Computed values

## MnSb3 (Im-3, cubic)
DFT (r2SCAN) results
shear modulus: 29 GPa
Young's modulus: 70 GPa

## Hf2V (I4/mcm, tetragonal)
DFT (r2SCAN) results
largest atomic moment: 1.92 μB
magnetisation: 0.00 T
size of the spin polarisation at Fermi level: 0.00 %
lead of parallel spins over the best other order: -57.8 meV per magnetic atom